First-principles data

Compound	Space group	Case	Method	Remark	Specific surface energy [J/m^2]
W4Ir5Zn(110)	P4/mmm, #123	7.8 Å film	HSEsol	doubtful: it includes the strain energy of another functional's geometry	3.8
In3Ga2Te5(100)	C2/m, #12	10.9 Å film	DFT-PBEsol	-	0.4
SrHOBr(010)	C2/m, #12	6.4 Å film	DFT-PBEsol	-	0.4
Ba8CuGa2(110)	C2/m, #12	10.8 Å film	DFT-PBEsol	-	0.4
PtCu2Al(110)	F-43m, #216	8.4 Å film	hybrid DFT (HSE06)	doubtful: it includes the strain energy of another functional's geometry	1.4
FeCo2Al3	P4/mmm	(101) surface, 10.7 Å film	PET-OMat-S (machine-learned potential)	-	2.4
CaZnSbH(11-20)	R-3m, #166	10.8 Å film	DFT-PBEsol	-	0.6
CrNi5(10-10)	P-62m, #189	3.7 Å film	hybrid DFT (HSE06)	doubtful: it includes the strain energy of another functional's geometry	1.5
IrCo4Al5(010)	Cmmm, #65	10.1 Å film	r2SCAN+rVV10	-	2.7
CsClF(110)	I4/mmm, #139	12.0 Å film	DFT-PBEsol	-	0.1
GaAl2BN4(100)	I-4, #82	10.6 Å film	hybrid DFT (HSE06)	doubtful: it includes the strain energy of another functional's geometry	5.2
Hf5C4N(010)	Immm, #71	4.6 Å film	DFT-PBEsol	-	2.1
NbPtSi(010)	Pnma, #62	7.6 Å film	DFT (r2SCAN)	-	2.4
Mg8Au3Sn2	Cmmm	(010) surface, 13.7 Å film	TM	doubtful: it includes the strain energy of another functional's geometry	0.9
HfAsP	P4/nmm	(100) surface, 14.3 Å film	DFT (LDA)	doubtful: it includes the strain energy of another functional's geometry	1.7
Ca2CuFeO3S(100)	P4/nmm, #129	5.6 Å film	DFT-PBEsol	-	0.9